α-Ge₃N₄(101̄0) covered by tetragonal CuInSe₂(110) / r2SCAN+rVV10 / W_sep 1.31 J/m^2 / shortest nearest-neighbour distance across the interface 1.84 Å / interface dipole Δ -0.444 eV
Fm-3m SnTe(100) on Pm-3m SrTiO3(100), fit 2 / r2SCAN+rVV10 / W_sep 0.601 J/m^2 / shortest nearest-neighbour distance across the interface 2.08 Å / interface dipole Δ 1.76 eV
cubic GeTe(100) covered by hexagonal GaS(0001) / r2SCAN+rVV10 / W_sep 0.296 J/m^2 / shortest nearest-neighbour distance across the interface 3.67 Å / interface dipole Δ -0.0207 eV
hexagonal ZnO(101̄0) covered by tetragonal CdGeAs₂(100) / r2SCAN+rVV10 / W_sep 1.08 J/m^2 / shortest nearest-neighbour distance across the interface 1.77 Å / interface dipole Δ -0.450 eV
TiN(001) on top of corundum-structured Al₂O₃(0001) / r2SCAN+rVV10 (remark: this method failed a lab check: a work of adhesion's change between two substrates) / W_sep 1.10 J/m^2 / min(W_sep, 2γ_metal) 1.10 J/m^2 / Young's contact angle 112 degrees
monoclinic Nb₂O₅(100) covered by tetragonal SnO₂(101) / r2SCAN+rVV10 / W_sep 3.12 J/m^2 / shortest nearest-neighbour distance across the interface 2.07 Å / interface dipole Δ -0.133 eV
trigonal SrMg₂N₂(0001) covered by trigonal CaCd₂P₂(0001) / r2SCAN+rVV10 / W_sep 0.808 J/m^2 / shortest nearest-neighbour distance across the interface 2.45 Å / interface dipole Δ 0.988 eV
cubic Cu₃VS₄(110) covered by cubic BaZrO₃(110) / r2SCAN+rVV10 / W_sep 1.00 J/m^2 / shortest nearest-neighbour distance across the interface 1.82 Å / interface dipole Δ -0.282 eV
monoclinic HfZrO₄(102̄) [ferroelectric hafnia (210)] covered by zinc-blende BN(110), coincidence cell 2 / r2SCAN+rVV10 / W_sep 1.17 J/m^2 / shortest nearest-neighbour distance across the interface 1.47 Å / interface dipole Δ 1.37 eV
tetragonal BiOI(001) covered by orthorhombic AlInN₂(110) [wurtzite (10-10)] / r2SCAN+rVV10 / W_sep 0.369 J/m^2 / shortest nearest-neighbour distance across the interface 3.09 Å / interface dipole Δ 0.445 eV
tetragonal CdZnTe₂(100) [zincblende (110)] covered by antifluorite Rh₂P(110) / r2SCAN+rVV10 (remark: this method failed a lab check: work of separation) / W_sep 1.29 J/m^2
I41/amd Sn(100) on Fm-3m AcH2(110) / r2SCAN+rVV10 / W_sep 1.21 J/m^2 / shortest nearest-neighbour distance across the interface 3.20 Å / V_CPD 2.28 eV
rhombohedral NaHF₂(112̄0) covered by cubic ZrO₂(110) / r2SCAN+rVV10 / W_sep 1.35 J/m^2 / shortest nearest-neighbour distance across the interface 1.01 Å / interface dipole Δ -0.167 eV
Cmcm ZrSi2(010) on Cmcm ZrGe2(010), fit 3 / r2SCAN+rVV10 / W_sep 4.30 J/m^2 / shortest nearest-neighbour distance across the interface 2.83 Å / V_CPD 1.75 eV
tetragonal AlInAs₂(112) [zincblende (110)] covered by cubic ScAl₃(110) / r2SCAN+rVV10 (remark: this method failed a lab check: work of separation) / W_sep 1.65 J/m^2
fcc Cu(100) covered by cubic HfRu(100), coincidence cell 3 / r2SCAN+rVV10 / W_sep 3.62 J/m^2 / shortest nearest-neighbour distance across the interface 2.55 Å / V_CPD -0.223 eV
monoclinic Al₂Ge₂O₇(111̄) covered by 3C-Ag(111) / r2SCAN+rVV10 (remark: this method failed a lab check: work of separation) / W_sep 0.522 J/m^2
orthorhombic CaSc₂O₄(001) covered by tetragonal ScVO₄(110) / r2SCAN+rVV10 / W_sep 1.64 J/m^2 / shortest nearest-neighbour distance across the interface 1.79 Å / interface dipole Δ 1.57 eV
tetragonal YSi₂(001) covered by body-centered cubic Li(100) / r2SCAN+rVV10 / W_sep 1.92 J/m^2 / shortest nearest-neighbour distance across the interface 2.46 Å / V_CPD -1.46 eV
cubic BaSnO₃(110) covered by cubic KZnF₃(100), coincidence cell 3 / r2SCAN+rVV10 / W_sep 1.53 J/m^2 / shortest nearest-neighbour distance across the interface 1.80 Å / interface dipole Δ -0.553 eV
tetragonal Ti₅Se₄(100) covered by trigonal Ti₆O(101̄0) / r2SCAN+rVV10 / W_sep 2.16 J/m^2 / shortest nearest-neighbour distance across the interface 2.12 Å / V_CPD -0.162 eV
hexagonal WS₂(0001) covered by rhombohedral ZnPdF₆(011̄2) / r2SCAN+rVV10 / W_sep 0.311 J/m^2 / shortest nearest-neighbour distance across the interface 2.73 Å / interface dipole Δ 2.29 eV
F-43m HfPdSn(100) on I41/amd ZrSiO4(100) / r2SCAN+rVV10 / W_sep 1.38 J/m^2 / shortest nearest-neighbour distance across the interface 2.20 Å / interface dipole Δ 0.0232 eV
trigonal TiSe₂(0001) covered by tetragonal CuMnAs(110) / r2SCAN+rVV10 / W_sep 1.01 J/m^2 / shortest nearest-neighbour distance across the interface 2.43 Å / V_CPD -1.35 eV